Simulation summary

| Formula | Symmetry | Theory | Lowest q = 0 optical phonon frequency ν_opt (minus sign if imaginary) [cm-1] |
|---|---|---|---|
| Mo1 Ru11 | R32 | GFN1-xTB (tight binding) | 100.6 |
| Ca2 O6 Sn1 Zr1 | P4/mmm | SevenNet-l3i5 (machine-learned potential) | -219.1 |
| Hf2 O9 Pb3 Zr1 | Pmm2 | SevenNet-l3i5 (machine-learned potential) | -49.19 |
| Ru3Ga4 | C2/m | PBEsol | 67.03 |